Calculated properties

## SnHfO4 (Cmmm)
DFT (PBEsol) results
hole mass (harmonic mean over directions): 1.706 m_e
shear modulus (Hill average): 95.72 GPa
Young's modulus (Hill average): 248.6 GPa
Poisson's ratio (Hill average): 0.299
longitudinal speed of sound in a polycrystal: 6.420 km/s
transverse speed of sound in a polycrystal: 3.441 km/s

## SnTiHf2S8 (C2/m), ultrathin sheet, 2 layers
optB88-vdW results
hole mass (harmonic mean over directions): 0.346 m_e

## PbY2Te4 (C2/m)
DFT (PBEsol) results
hole mass (harmonic mean over directions): 0.475 m_e
shear modulus (Hill average): 16.28 GPa
Young's modulus (Hill average): 41.91 GPa
Poisson's ratio (Hill average): 0.287
longitudinal speed of sound in a polycrystal: 3.001 km/s

## Ga7N3As4 (R3)
DFT (PBEsol) results
hole mass (harmonic mean over directions): 0.765 m_e

## MgBa2F6 (P-3m1)
r²SCAN+SOC results
hole mass (harmonic mean over directions): 1.764 m_e

## AgBSe2 (P-1), ultrathin sheet, 1 layer
r²SCAN+rVV10 results
hole mass (harmonic mean over directions): 1.825 m_e

## ScPS4 (P-1), sheet, 2 layers
rVV10 results
hole mass (harmonic mean over directions): 1.811 m_e

## ordered BeSe0.5Te0.5 (I-42d)
PBEsol+D3 results
hole mass (harmonic mean over directions): 0.394 m_e

## AgLaSrSTe2 (Cmcm)
r2SCAN meta-GGA results
hole mass (harmonic mean over directions): 0.577 m_e

## ordered HfS1.2Se0.8 (C2/m)
rVV10 results
hole mass (harmonic mean over directions): 0.408 m_e

## LaYSi2O7 (C2)
r2SCAN meta-GGA results
remark: doubtful
hole mass (harmonic mean over directions): 2.404 m_e

## Ba2Sr4TiO8 (I4/mmm)
HSE06 hybrid DFT results
remark: doubtful
hole mass (harmonic mean over directions): 0.962 m_e

## ordered Hf0.6Zr0.4S0.8Se1.2 (Cm)
r²SCAN+D3(BJ)+SOC results
hole mass (harmonic mean over directions): 0.303 m_e

## TaScCaBaO6 (F-43m)
DFT (PBEsol) results
hole mass (harmonic mean over directions): 1.280 m_e
highest zone-centre vibration of the computed cell: 856.3 cm⁻¹

## Bi2Sr2O2Te3 (C2/m)
vdW-DF2 results
remark: doubtful
hole mass (harmonic mean over directions): 0.282 m_e

## NbTlOBr4 (C2), ultrathin sheet, 1 layer
r²SCAN+rVV10 results
hole mass (harmonic mean over directions): 0.605 m_e